Computed values

## an O vacancy with added NH near the interface of amorphous Al2O3 on amorphous InGaZnO4, 1.5 Å into the amorphous InGaZnO4 from interface 1
HSE06 results
remark: one site in one model; the passivant doesn't stay bonded at the defect; this method missed its lab check
isotropic 14N hyperfine parameter at the most spin-polarized atom in charge state +4: 20.7 MHz

## bare amorphous InGaZnO4, etch step HF(g) → F (on 1 Ga) + H (on 1 O) (HF splitting its H-F bond, starting over Ga and O), 1.16 nm² cell
ωB97M-V//r2SCAN+rVV10 results
remark: not checked against measurements; one patch of a glass that a learned potential made
adsorption energy before reaction (negative if bound): -0.49 eV
energy of the product relative to the separated reactants: -1.78 eV

## gas-phase reaction GeH3(NHtBu) → GeH2 + tBuNH2
ωB97M-V//PBE0-D3(BJ) results
remark: not checked against measurements
ΔH‡_298K for a single step: 227.2 kJ mol⁻¹
one-step free-energy barrier, ΔG‡, at T = 298 K and p = 1 bar: 227 kJ mol⁻¹
one-step free-energy barrier, ΔG‡, at T = 500 K and p = 1 bar: 226 kJ mol⁻¹
one-step free-energy barrier, ΔG‡, at T = 700 K and p = 1 bar: 226 kJ mol⁻¹

## hexagonal InN (P6₃mc), I2 stacking fault on (0001), with 2×10²⁰ free electrons per cm³
PBEsol on r2SCAN geometries results
remark: not checked against measurements
fault energy per unit area: 66.9 mJ/m²

## amorphous SiO₂ surface carrying 4.1 × 10¹⁴ OH/cm², band of the Si-O stretch of OH bonded to Si (mixed with the motion of the slab's own bonds; the higher in wavenumber of 2 such; one mode per cell) at the reacting site before the step O-H* + SiCl4 → O-SiCl3* + HCl, 1.5 nm² cell
GGA-PBEsol results
remark: not checked against measurements; one small patch, and a learned potential made the glass
IR band intensity per simulation cell (electric field along the surface normal): 52 km/mol

## dissociation step [Cr(OH)₂(H₂O)₄]⁺ = [Cr(OH)₃(H₂O)₃] + H⁺ (aqueous)
LC-ωPBE-D3(BJ)/SMD//B3LYP-D4 with no outer waters and a literature proton hydration energy results
remark: the same calculation in ωB97M-V/SMD missed its lab check; the method's mean absolute error on like measurements is 4.1 log units
pKa value at 25 °C: 8.6

## atomic I adsorbed on Ru(0001)
RPBE//rev-vdW-DF2 results
remark: the same calculation in rev-vdW-DF2 missed its lab check on binding energies
free energy of adsorption with harmonic vibrational contributions at 200 °C and 10 Pa: -1.96 eV
free energy of adsorption with harmonic vibrational contributions at 300 °C and 10 Pa: -1.75 eV
free energy of adsorption with harmonic vibrational contributions at 400 °C and 10 Pa: -1.54 eV

## gaseous O2, name: oxygen
ωB97M-V//ωB97X-D3(BJ) results
contribution of oxygen 2p atomic orbitals to the molecular orbital holding the excess electron in the relaxed anion: 98 %
r_rms of the extra electron's orbital in the relaxed anion: 1.2 Å

## free-standing (010) slab of polar orthorhombic (Pca21) HfO₂ with 8 cation layers, polar axis c, with 2 × (O replaced by 2 F) on each face per 26 Å² cell
HSE06 on r2SCAN+rVV10 geometries results
remark: not checked against measurements; the k-mesh can miss a band edge
electron affinity from the bulk CBM, averaged over both surfaces: 2.35 eV

## amorphous Ga-Zn oxide (Ga:Zn = 1:1), Zn atom (with a share of the trapped electrons; neighbours O at 1.92 and 1.93 Å; nearest metal Zn at 2.44 Å; 4.16 Å from the defect) at interstitial H (charge -1; as a hydroxyl; nearest metals Ga at 2.4 Å, Zn at 2.4 Å, Zn at 2.7 Å, Zn at 3.1 Å and Zn at 3.2 Å)
LAK on r2SCAN geometries results
remark: such values missed their lab check; a learned potential made the glass; metals trap two of the electrons, and in HSE06 such forms are almost never as stable as charge +1; includes a lasting rearrangement of the glass
⁶⁷Zn quadrupole coupling constant (C_Q): 40.8 MHz
asymmetry ηQ of the quadrupole coupling tensor: 0.10

## hydroxylated (0001) surface of α-Al₂O₃ with a bridging OH density of 15.3 nm⁻², reaction O-H* + Hf(NEtMe)4 → O-Hf(NEtMe)3* + HNEtMe (first ligand exchange), 1.37 nm² cell
HSE06-D3(BJ)//r2SCAN+rVV10 results
remark: not checked against measurements; includes a rearrangement after desorption; other bonds change too
E_des of the gaseous product: -1.05 eV

## Si(111):H with one H on every top-layer Si atom, after uptake of 3.5 HF per nm², 1.15 nm² cell
r2SCAN+rVV10 results
remark: a rebuilt layer, which a real surface needn't reach
average Bader charge, before surface modification, on surface Si atoms that receive 1 added H: 0.34 e
post-modification mean Bader charge of surface Si bound to 1 added H: 1.04 e
avg. Si-Si back bond length, surface before modification, intact bonds, surface Si with 1 added H: 2.351 Å
average backbond length to Si after the modification for surface Si bound to 1 of the added H (intact backbonds only): 2.344 Å

## oxygen at the coincidence-lattice interface between the (111) face of Cu and the (0001) face of Ti, one solute atom per 0.66 nm², matched at 4:3 surface cells, rotated by 30°, Ti strained by -0.6% and -0.6%
GGA-PBEsol results
remark: the same calculation in r2SCAN missed its lab check; an idealized interface, with no sites tried inside the Ti; the conductor would break within itself first
change in Griffith work of interfacial separation per solute atom (Rice-Wang, negative if embrittling), solute on the titanium fracture surface: -1.57 eV

## amorphous mixed oxide of indium, gallium and zinc in the atomic proportions 2:1:1, In atom (bonded to 5 O; 3.27 Å from the defect) at interstitial H (charge -1; as H on metal; nearest metals Zn at 1.7 Å, In at 2.0 Å, Ga at 2.7 Å, In at 3.2 Å and In at 3.3 Å)
HSE06 on r2SCAN geometries results
remark: such values missed their lab check, which had only other elements; a learned potential made the glass; usually not the lowest form at this charge
¹¹⁵In nuclear quadrupole coupling constant (C_Q): -322 MHz

## Ge, defect pair of a vacancy and a vacancy, at the measured lattice, charge -3, spin 1/2, about C1 symmetry, nucleus: Ge with 3 Ge at 2.50 to 2.52 Å, 5.36 Å from the atom with the most spin
PBEsol on HSE06 geometries results
remark: probably depends on the cell's size; sensitive to the k-mesh; the isotropic part lacks core polarization
isotropic hyperfine coupling A_iso of the ⁷³Ge nucleus: -46.9 MHz
⁷³Ge dipolar hyperfine constant T (A∥ = a_iso + 2T): -0.95 MHz

## a free-standing (11-20) film of 5 cation layers cut from wurtzite (P63mc) GaN, bare
r2SCAN+rVV10 results
remark: not checked against measurements; the k-mesh can miss a band edge
electron affinity from the bulk CBM, averaged over both surfaces: 3.92 eV

## reaction SiF* → F* + Si* on Si-terminated MnP-type RhSi(011) (axes b < a < c)
rev-vdW-DF2 results
remark: this method missed its lab check
activation energy from the adsorbed reactant: 0.62 eV

## the aqueous cleavage of the Ge-O bond of Ge(OH)3-OSiH3 (a cluster model of SiGe's oxide) by H2SO4, 3 further explicit waters, etchant at 1 mol/L, its parts already together, associative path
ωB97M-V/SMD//B3LYP-D4 results
remark: this method missed its lab check
in vacuo electronic energy contribution to the free energy of activation at 25 °C: -58.6 kJ mol⁻¹
implicit solvation contribution to the free energy barrier at 25 °C: 33.8 kJ mol⁻¹
zero-point energy contribution to the Gibbs free energy of activation at 25 °C: 8.4 kJ mol⁻¹
thermal enthalpy component of the free energy barrier at 25 °C: -0.5 kJ mol⁻¹
−TΔS‡ at 25 °C: 57.8 kJ mol⁻¹

## a free-standing (010) film of 6 cation layers cut from antipolar orthorhombic (Pbca) ZrO2, indexed on a 10.1 × 5.3 × 5.1 Å cell, bare
r2SCAN+rVV10 results
remark: not checked against measurements
distance between cation planes 1 and 2, counting inward from the surface (average of top and bottom faces): 2.521 Å
distance between cation planes 2 and 3, counting inward from the surface (average of top and bottom faces): 2.643 Å
distance between cation planes 3 and 4, counting inward from the surface (average of top and bottom faces): 2.639 Å

## hydroxylated rutile SnO₂(110) with terminal OH at 4.7 nm⁻² and bridging OH at 4.7 nm⁻², reaction O-H* + ZnCl2 → O-ZnCl* + HCl (first ligand exchange), 1.29 nm² cell
HSE06-D3(BJ)//r2SCAN+rVV10 results
remark: not checked against measurements; sensitive to the slab's thickness
adsorption energy before reaction (negative if bound): -1.70 eV
overall reaction energy, from separated reactants to separated products: -0.17 eV
reaction energy ΔE, separated reactants → adsorbed products (before desorption): -0.68 eV
E_des of the gaseous product: 0.51 eV

## amorphous mixed oxide of indium, gallium and zinc in the atomic proportions 4:2:3, O atom (neighbours In at 2.10 Å (which has 5 O), Zn at 2.13 Å (4 O), In at 2.13 Å (6 O), In at 2.17 Å (5 O)), defect-free, quenched sample 3
LAK ΔSCF on r2SCAN geometries results
remark: not checked against measurements; a learned potential made the glass
O 1s core-level shift (CLS) from the mean O binding energy in the pristine film: -0.11 eV

## dissociation of gaseous Al(GeH₃)Cl₂ into AlCl₂ and GeH₃
r2SCAN-D4//ωB97X-D3(BJ) results
remark: not checked against measurements
bond dissociation energy at 0 K: 2.77 eV

## pristine (100) surface of TiN, tetrakis(dimethylamido)hafnium adsorbed on a full inhibitor layer of trimethoxy(propyl)silane (bound by Si(nPr)(OMe)3 → SiC5H13O2* + CH3O*; 1.7 per nm²), 1.78 nm² cell, gas at 10 Pa
transition-state theory on rev-vdW-DF2//r2SCAN+rVV10 results
remark: not checked against measurements; its electronic state is in doubt; with estimated vibrations
log10(θ) at adsorption-desorption equilibrium for the intact molecule, 250 °C, reactions ignored: -10.8

## hexagonal CdS, zirconium dopant on a cadmium site
HSE06 results
remark: a further charge may be stable
highest stable charge state: 2 e
lowest thermodynamically stable charge state: 0.00 e